According to r2SCAN, EuNaPd₄ (F4̄3m, no. 216) has an imaginary part of the dielectric constant due to interband transitions at 3 eV of 8.4 and an imaginary part of the dielectric constant due to interband transitions at 5 eV of 5.0.
According to r²SCAN+rVV10, C14H10CdO6 (P2/c) has an E_hull of 184 meV atom⁻¹, a cohesive energy Ec of 5.25 eV/atom and a theoretical density of 2.08 g/cm3.
At the r2SCAN level, Co₂HfMg (P4/mmm, no. 123) shows a plasma energy ħω_p of 2.77 eV, an RMS Fermi velocity of 4.06 ×10⁵ m/s, a figure of merit ρ0λ of 28.0 ×10⁻¹⁶ Ω m², a minimum plasma frequency of 1.90 eV, a maximum plasma frequency of 3.12 eV and a ρλ product along the best axis of 23.6 ×10⁻¹⁶ Ω m².
According to r2SCAN, GaMg (C2/m, no. 12) has an imaginary part of the dielectric constant due to interband transitions at 3 eV of 9.4 and an imaginary part of the dielectric constant due to interband transitions at 5 eV of 2.0.